Calculated properties

r2SCAN meta-GGA predicts that LaSc4Se6 (space group Cmcm) has a volume of 22.7 Å³ per atom. r2SCAN+U predicts that Cu3O12Se4Tl2 (space group P-1) has a formation energy of -0.91 eV per atom.